Calculated properties

Formula	Symmetry	Theory	Electron density of states mass [m_e]	Effective density of conduction states at 300 K [per cm³]	Distance to the next conduction band [eV]	Hole mass [m_e]	Hole density of states mass [m_e]	Effective density of valence states at 300 K [per cm³]
monoclinic YRb2CsF6	#12	r²SCAN	0.54	1e+19	2.05	11	13	1.2e+21